crystal  symmetry  theory  electronic density of states near the Fermi level (within about 0.4 eV) [states/eV per atom]  spin polarisation in the vicinity of the Fermi level [%]  highest spin magnetic moment among all atomic sites [μ_B]  E_mix (ref. Ti₃WCo₂ and Nb₃WCo₂, both P4/mmm) [meV/atom]
tetragonal Co4 Nb5 Ti1 W2  I4/mmm, No. 139  DFT-r2SCAN  0.686  41.89  1.612  -12.00